First-principles data

According to DFT-r2SCAN, Al₉In₃S₁₄ (Pm) (remark: doubtful: it includes the strain energy of another functional's geometry) has an enthalpy of mixing ΔH_mix from the P21/m end members In₆S₇ and Al₆S₇ of -8.193 meV/atom.